Computed values

With r2SCAN on HSE06 geometries, we obtain for Ta_Hf-Sr_Hf in o-hafnium dioxide in Pca2₁ (charge -2, spin 1/2, about C1 symmetry, nucleus: Hf with 7 O at 2.04 to 2.26 Å, 3.46 Å from the atom with the most spin) (remark: the electron may be partly the host's own) a spin density integrated over the atom's Voronoi cell of 0.007 electrons. With HSE06, we obtain for V_P-C_P in zinc-blende indium monophosphide in F4̄3m (charge +1, spin 1/2, about Cs symmetry, nucleus: P with 4 In at 2.53 to 2.58 Å, 2.53 Å from the atom with the most spin) (remark: this charge is never the stable one) a spin density integrated over the atom's Voronoi cell of 0.041 electrons, a local s-channel spin population (PAW-sphere projection) of 0.002 electrons, a p-projected spin magnetization within the atom's PAW sphere of 0.019 electrons and a d contribution to the site's PAW-sphere spin magnetisation of 0.001 electrons. Calculations on F on O's site next to Y on Hf's site in HfSiO4 in I41/amd (charge -1, spin 1/2, about Cs symmetry, nucleus: Y with 7 O at 2.20 to 2.37 Å and 1 F at 2.34 Å, part of the defect, 4.19 Å from the atom with the most spin) with r2SCAN on HSE06 geometries (remark: this charge is never the stable one) yield a spin density integrated over the atom's Voronoi cell of 0.000 electrons. With r2SCAN on HSE06 geometries, we obtain for P_Si-B_Si in disilicon dinitride oxide in Cmc2₁ (charge +1, spin 1/2, about C1 symmetry, nucleus: Si with 1 O at 1.60 Å and 3 N at 1.70 to 1.81 Å, 1.81 Å from the atom with the most spin) (remark: not fully relaxed) a spin density integrated over the atom's Voronoi cell of -0.006 electrons. With r2SCAN on HSE06 geometries, we obtain for Kᵢ-Zr_Si in low quartz (silicon(IV) oxide) (charge 0, spin 1/2, about C1 symmetry, nucleus: Zr with 4 O at 1.98 to 2.03 Å, part of the defect and with the most spin) (remark: this charge is never the stable one) a spin density integrated over the atom's Voronoi cell of 0.653 electrons. With HSE06, we obtain for Si on La's site next to Zr on La's site in hexagonal La2O3 in P-3m1 (charge +1, spin 1/2, about Cs symmetry, nucleus: Si with 4 O at 1.64 to 1.70 Å, 1 Zr at 3.09 Å and 2 La at 3.23 Å, part of the defect, 3.09 Å from the atom with the most spin) (remark: this charge is never the stable one) a spin density integrated over the atom's Voronoi cell of 0.007 electrons, a local s-channel spin population (PAW-sphere projection) of 0.004 electrons, a p-projected spin magnetization within the atom's PAW sphere of 0.001 electrons and a d contribution to the site's PAW-sphere spin magnetisation of 0.002 electrons. Calculations on Liᵢ-Pt_Si in elemental silicon-I (charge 0, spin 1/2, about C1 symmetry, nucleus: Si with 1 Pt at 2.35 Å, 3 Si at 2.35 to 2.39 Å and 1 Li at 2.66 Å, 2.35 Å from the atom with the most spin) with HSE06 (remark: the ground state is unsure) yield a spin density integrated over the atom's Voronoi cell of 0.134 electrons, a local s-channel spin population (PAW-sphere projection) of 0.008 electrons, a p-projected spin magnetization within the atom's PAW sphere of 0.045 electrons and a d contribution to the site's PAW-sphere spin magnetisation of 0.002 electrons. Calculations on a complex of a vanadium-on-Si substitution and a Be-on-Si substitution in 4H-carborundum (4H polytype, charge -2, spin 1/2, on the hexagonal site of Si and the quasi-cubic site of Si, about Cs symmetry, nucleus: Si with 4 C at 1.87 to 1.91 Å, 3.21 Å from the atom with the most spin, mean of 2 alike) with r2SCAN on HSE06 geometries yield a spin density integrated over the atom's Voronoi cell of 0.011 electrons. Calculations on Ti_Al-Li_Al in 2H-aluminium nitride (charge -2, spin 1/2, about Cs symmetry, nucleus: Ti with 4 N at 1.86 to 2.16 Å, part of the defect and with the most spin) with r2SCAN on HSE06 geometries yield a spin density integrated over the atom's Voronoi cell of 0.858 electrons. With HSE06, we obtain for Al on Zr's site next to Cl on O's site in monoclinic ZrO2 in P21/c (charge -1, spin 1/2, on the O site with 3 Zr at a mean 2.09 Å, about C1 symmetry, nucleus: Al with 5 O at 1.82 to 2.03 Å and 1 Cl at 2.33 Å, part of the defect, 4.64 Å from the atom with the most spin) a spin density integrated over the atom's Voronoi cell of 0.000 electrons. Calculations on V_As-Si_As in zinc-blende gallium monoarsenide (charge +1, spin 1/2, about Cs symmetry, nucleus: Ga with 4 As at 2.45 to 2.47 Å, 4.02 Å from the atom with the most spin, mean of 2 alike) with r2SCAN on HSE06 geometries (remark: this charge is never the stable one) yield a spin density integrated over the atom's Voronoi cell of 0.016 electrons. With PBEsol on HSE06 geometries, we obtain for V_Ga-N_P in cubic gallium monophosphide (charge -2, spin 1/2, about C1 symmetry, nucleus: P with 4 Ga at 2.36 to 2.41 Å, 3.96 Å from the atom with the most spin) a spin density integrated over the atom's Voronoi cell of 0.041 electrons. Calculations on F_O-F_O in rutile titanium(IV) oxide in P4₂/mnm (charge +1, spin 1/2, about C1 symmetry, nucleus: F with 3 Ti at 2.12 to 2.14 Å, part of the defect, 6.78 Å from the atom with the most spin) with PBEsol on HSE06 geometries (remark: this charge is never the stable one) yield a spin density integrated over the atom's Voronoi cell of 0.000 electrons. With r2SCAN on HSE06 geometries, we obtain for Cuᵢ-Mg_Al in α-aluminium oxide (charge -1, spin 1/2, about C3 symmetry, nucleus: O with 3 Al at 1.79 to 1.88 Å and 1 Cu at 2.14 Å, 2.38 Å from the atom with the most spin, mean of 3 alike) (remark: this charge is never the stable one) a spin density integrated over the atom's Voronoi cell of 0.106 electrons. Calculations on Ge on Y's site next to N on O's site in cubic Y2O3 in Ia-3 (charge +1, spin 1/2, on the Y site with 6 O at a mean 2.28 Å, about C1 symmetry, nucleus: N with 1 Ge at 1.86 Å and 3 Y at 2.54 to 2.64 Å, part of the defect and with the most spin) with r2SCAN on HSE06 geometries yield a spin density integrated over the atom's Voronoi cell of 0.842 electrons. With DD-PBE0 on HSE06 geometries, we obtain for the Au_Si defect in zinc-blende SiGe in F4̄3m (an ordered alloy, charge +1, spin 1, about C1 symmetry, nucleus: Si with 4 Ge at 2.39 to 2.40 Å, 3.96 Å from the atom with the most spin) (remark: the ground state is unsure) a spin density integrated over the atom's Voronoi cell of 0.040 electrons. Calculations on V_Zr-W_Hf in hafnium zirconate in Pc (polar orthorhombic phase, Hf and Zr in alternate (001) planes, charge -1, spin 1/2, about C1 symmetry, nucleus: Hf with 7 O at 2.01 to 2.29 Å, 4.18 Å from the atom with the most spin) with r2SCAN on HSE06 geometries (remark: this charge is never the stable one) yield a spin density integrated over the atom's Voronoi cell of 0.007 electrons. Calculations on Be on C's site next to Sn on C's site in C in Fd-3m (charge -1, spin 1/2, about C3v symmetry, nucleus: C with 4 C at 1.54 to 1.57 Å, 2.4 Å from the atom with the most spin, mean of 3 alike) with r2SCAN on HSE06 geometries yield a spin density integrated over the atom's Voronoi cell of 0.010 electrons. With HSE06, we obtain for the Au_Sn defect in rutile tin(IV) oxide in P4₂/mnm (charge 0, spin 1/2, about C2h symmetry, nucleus: Sn with 6 O at 2.05 to 2.09 Å, 3.71 Å from the atom with the most spin, mean of 4 alike) a spin density integrated over the atom's Voronoi cell of 0.001 electrons.